Compound & System & Functional & C-N bond length [Å] \\
\hline
gaseous Hdmap⁺ & doublet, cation of: 1-dimethylamino-2-propanol & ωB97X-D3(BJ) & 1.443 \\